Task: estimate the r2SCAN result for Ti6CoNi2 [Amm2].
Answer: absolute value of the nuclear quadrupole coupling constant of nickel 9.14 MHz and highest nuclear quadrupole resonance frequency of nickel 4.60 MHz

Q: What does r2SCAN give for BaCa2Au9 [R-3m]?
A: The spectral reflectance R(λ) at 450 nm is 49 %, the spectral reflectance R(λ) at 550 nm is 57 %, the spectral reflectance R(λ) at 633 nm is 72 % and the spectral reflectance R(λ) at 650 nm is 73 %.

Task: estimate the r2SCAN+rVV10 result for orthorhombic FrHoCdSe3 (francium holmium cadmium selenide) [Cmcm].
Answer: electron effective mass along [001] 0.24 m_e, a-axis electron effective mass 0.26 m_e and electron effective mass along [010] 0.29 m_e

Task: estimate the HSE06 result for monoclinic Fe-Ni compound FeNi [Cm].
Answer: calculated band-gap energy 0.00 eV

Task: estimate the r2SCAN+U result for monoclinic CuCrF5 (copper chromium fluoride) [C2/c].
Answer: absolute value of the nuclear quadrupole coupling constant of chromium 11.8 MHz and highest nuclear quadrupole resonance frequency of chromium 6.49 MHz

Task: estimate the r2SCAN+rVV10 result for BaCe2ZnP4 [Cmcm].
Answer: atomic volume 24.8 Å3/atom

Q: What does r2SCAN+rVV10 give for monoclinic RhGeSe4 [C2/m]?
A: The bulk modulus is 60 GPa.

Q: What does r2SCAN give for orthorhombic La-Co-Pd compound La4CoPd3 [Pmm2]?
A: The magnetic moment is 0.00 μB per atom.

Q: What does r2SCAN shifted to the HSE06 gap give for orthorhombic Sr5ZnGa6S15 (strontium zinc gallium sulfide) [Ama2]?
A: The static refractive index n(0) is 2.22, the electronic part of the relative permittivity (εel) is 4.91, the index of refraction at 589 nm is 2.30, the static electronic birefringence is 0.013, the birefringence at a wavelength of 589 nm is 0.015 and the Abbe number (νd) is 20.

Q: What does r2SCAN+U give for ScU3O10 [P-1]?
A: The elastic constant C11 is 162 GPa, the elastic constant C12 is 107 GPa, the elastic constant C13 is 87.7 GPa, the elastic constant C22 is 215 GPa, the elastic constant C23 is 105 GPa and the elastic constant C33 is 207 GPa.

Q: What does r2SCAN+U give for monoclinic MnV3O9 (manganese vanadium oxide) [C2/c]?
A: The elastic constant C44 is 17.8 GPa, the elastic constant C55 is 34.0 GPa, the elastic constant C66 is 29.1 GPa, the elastic constant C15 is -2.8 GPa, the elastic constant C25 is 4.5 GPa and the elastic constant C35 is 9.0 GPa.

Task: estimate the r2SCAN+SOC result for monoclinic Ba2Hg(BO3)2 [C2/m].
Answer: valence-band spin splitting 0.00 meV, valence-band spin-splitting strength αv 0.00 eV Å, conduction-band spin splitting 0.00 meV and coefficient α of the linear-in-k spin splitting in the conduction band 0.00 eV Å